Crystal & Space group & Theory & Remark & Bulk modulus divided by modulus of rigidity & Longitudinal sound velocity [km/s] & Transverse wave speed c$_{T}$ [km/s] & Average sound velocity [km/s] & T$_{D}$ [K] & κ$_{ph}$,min [W/mK] \\
\hline
ZrTaNi$_{6}$ & P-6m2 & r2SCAN meta-GGA & metallic, and in good metals electrons carry most of the heat & 2.41 & 5.67 & 2.93 & 3.28 & 423 & 1.2 \\